Calculated properties

With r2SCAN, we obtain for BaPtZn2 in #63 a spectral width of the indefinite-permittivity range of 0.00 eV and an average interband contribution to Im(ε) in the 800–2500 nm range of 30. With r2SCAN+rVV10, we obtain for CaSbSc in #129 a Drude plasma energy ħΩ_p of 0.71 eV, an RMS Fermi velocity of 1.63 ×10⁵ m/s, a ρλ of 171 ×10⁻¹⁶ Ω m², a minimum unscreened plasma frequency of 0.65 eV, a max. plasma freq. of 0.82 eV and a ρλ along the most favorable axis of 136 ×10⁻¹⁶ Ω m². Calculations on Np2Rb3Se6U in #12 with r2SCAN+rVV10 yield an effective mass of holes in the a direction of 1.0 m_0, a hole eff. mass (b direction) of 2.1 m_0 and a hole effective mass mh* normal to the (001) plane of 29 m_0. Calculations on AuCo3Sc4 in #123 with r2SCAN yield a bare Drude plasma energy of 4.54 eV, a lowest plasmon energy of 13.09 eV, an opaque-surface solar absorptance α_sol of 50 %, a visible light transmission (VLT) through a 10 nm film of 31 %, a spectral width of the indefinite-permittivity range of 0.00 eV and an average interband contribution to Im(ε) in the 800–2500 nm range of 15. With r2SCAN, we obtain for ordered In0.75Ga0.25N in #8 an electron DOS effective mass of 0.054 m_0, an electron effective density of states (Nc) at 300 K of 3.2e+17 cm⁻³, an energy offset of the second conduction band from the first of 2.94 eV, a hole eff. mass of 1.1 m_0, a hole DOS mass mdh of 1.4 m_0 and an effective DOS Nv (T = 300 K) of 4e+19 cm⁻³. Calculations on Cl5LiNp in #15 with r2SCAN+rVV10 yield a Np-projected spin moment magnitude from a calculation with spin-orbit coupling of 2.70 μ_B and a total spin magnetization with SOC of 2.87 μB per formula unit. With r2SCAN+rVV10, we obtain for C9H11Cd2NO13 in P-1 a N 2p PDOS per atom integrated over occupied states of 3.4, a N 2p-band center vs. VBM (occupied states) of -3.82 eV, a H 1s PDOS per atom integrated over occupied states of 0.4, a H 1s-band center vs. VBM (occupied states) of -6.84 eV, a Cd 4d PDOS per atom integrated over occupied states of 10 and a Cd 4d-band center vs. VBM (occupied states) of -5.92 eV. With r2SCAN, we obtain for Cu2ScSe3 in #12 a bare Drude plasma energy of 2.25 eV, a lowest principal unscreened plasma frequency of 1.56 eV, a lowest plasmon energy of 17.48 eV, an opaque-surface solar absorptance α_sol of 68 %, a visible light transmission (VLT) through a 10 nm film of 59 % and a spectral width of the indefinite-permittivity range of 0.00 eV. Calculations on CaIrO6Zn2 in #15 with r2SCAN yield a mean combined spin moment of each Ir atom and the polarization it induces of 2.7 μ_B. Calculations on NiPdTe2 in #2 with r2SCAN yield a bulk resistivity times mean free path along the axis where the product is largest of 31.0 ×10⁻¹⁶ Ω m². Calculations on AsPd5Tl in #123 with r2SCAN yield a color coordinate L* of 84, a CIE a* of -3, a b* (CIELAB color) of 8 and a C*ab of 8. Calculations on Y2Au5Ga3 in Cmc21 with r2SCAN yield an Y 4d PDOS per atom integrated over occupied states of 2.1, an Y 4d-band center vs. EF (occupied states) of -2.86 eV, an Au 5d PDOS per atom integrated over occupied states of 9.6, an Au 5d-band center vs. EF (occupied states) of -5.01 eV, a Ga 4s PDOS per atom integrated over occupied states of 1.3 and a Ga 4s-band center vs. EF (occupied states) of -6.88 eV. With HSE06, we obtain for STl in #166 a theoretical energy gap of 0.0 eV. In experiments on STl (R-3m), the optical gap is 1.0 eV (STl II, α-NaFeO2 type, 298 K, metastable high-pressure phase, measured at ambient pressure; approximate, ±0.1 eV, optical absorption). Calculations on Mg3Pd2Au3 in Pmmm with r2SCAN yield a Drude plasma energy ħΩ_p of 6.29 eV, an RMS Fermi velocity of 8.71 ×10⁵ m/s, a ρλ of 12.0 ×10⁻¹⁶ Ω m², a minimum unscreened plasma frequency of 5.59 eV, a max. plasma freq. of 7.08 eV and a ρλ along the most favorable axis of 10.3 ×10⁻¹⁶ Ω m². Calculations on La3Ga2Ge3 in I4cm with r2SCAN yield an avg. Bader vol. (La) of 23.2 Å³, an avg. Bader vol. (Ga) of 22.3 Å³ and an avg. Bader vol. (Ge) of 27.4 Å³. Calculations on Ca2MgO6Ru in #12 with r2SCAN yield a B/G of 2.51, a longitudinal wave velocity of 7.16 km s⁻¹, a S-wave velocity VS of 3.65 km s⁻¹, a mean acoustic wave velocity of 4.09 km s⁻¹, a Debye temp. of 541 K and a minimum lattice thermal conductivity of 1.6 W/mK. With r2SCAN, we obtain for B4Co5Y2 in #69 a color coordinate L* of 76, a CIE a* of 1, a b* (CIELAB color) of 6 and a C*ab of 6. Calculations on CaCl6TiTl in #15 with r2SCAN+U+rVV10 yield an energy above the hull (EAH) of 33 meV atom⁻¹, a calculated density of 3.19 g/cm³ and a formation enthalpy with spin-orbit coupling of -1.976 eV per atom. Calculations on Cr4GaLiSe8 in #216 with r2SCAN yield a Ga 4s PDOS per atom integrated over occupied states of 1.1, a Ga 4s-band center vs. VBM (occupied states) of -7.46 eV, a Ga 4p PDOS per atom integrated over occupied states of 1.6, a Cr 3d PDOS per atom integrated over occupied states of 4.7, a Cr 3d-band center vs. VBM (occupied states) of -2.00 eV and a Se 4p PDOS per atom integrated over occupied states of 4.6. Calculations on BaMg3Pd in #221 with r2SCAN yield a Ba 5p PDOS per atom integrated over occupied states of 6.0, a Ba 5p-band center vs. EF (occupied states) of -14.11 eV, a Pd 4d PDOS per atom integrated over occupied states of 9.8 and a Pd 4d-band center vs. EF (occupied states) of -3.30 eV. Calculations on Au2Bi3Pd4 in #12 with r2SCAN yield an ε2 at 3 eV excluding the intraband (Drude) term of 14 and an ε2 at 5 eV excluding the intraband (Drude) term of 6.6. With HSE06, we obtain for Ga2GeO5 in #63 a theoretical energy gap of 4.5 eV. With r2SCAN+rVV10, we obtain for Bi2La3Sb in #71 an average QTAIM charge of La of 1.57 e, an average QTAIM charge of Bi of -1.54 e and an average QTAIM charge of Sb of -1.63 e. With r2SCAN, we obtain for NS2Se3Y6 in #12 an average volume per atom of 21 Å³/atom. With r2SCAN, we obtain for Ca2Ge2Ni3 in #51 a stiffness matrix element C44 of 32.4 GPa, a stiffness matrix element C55 of 61.7 GPa and a stiffness matrix element C66 of 54.3 GPa. With r2SCAN, we obtain for Sr2Zn3In4Ga in P-4m2 a Ga 4s PDOS per atom integrated over occupied states of 1.2, a Ga 4s-band center vs. EF (occupied states) of -6.41 eV, a Ga 4p PDOS per atom integrated over occupied states of 2.4 and a Ga 4p-band center vs. EF (occupied states) of -3.14 eV. With r2SCAN, we obtain for NbO9RbS2 in #62 a r2SCAN band gap without spin-orbit coupling of 3.42 eV. With HSE06, we obtain for Cu3FrNa2P2 in #166 a theoretical energy gap of 1.2 eV. Calculations on GePt2 in #129 with r2SCAN yield a D(EF) of 0.16 per eV per atom. Calculations on TiVMoPt in F-43m with r2SCAN yield an average volume per atom of 15 Å³/atom. Calculations on AlLa2O6V in #14 with r2SCAN+U yield an EFG tensor eigenvalue Vzz for La of -9.07 ×10²¹ V/m², a La quadrupolar asymmetry parameter ηQ of 0.42, a magnitude of the La quadrupole coupling constant of 45.2 MHz, a position of the highest-frequency peak in the lanthanum NQR spectrum of 9.51 MHz, an EFG tensor eigenvalue Vzz for Al of 0.193 ×10²¹ V/m² and an Al quadrupolar asymmetry parameter ηQ of 0.93. Calculations on O4PbTc in #14 with r2SCAN yield a formation energy per atom of -1.4 eV per atom.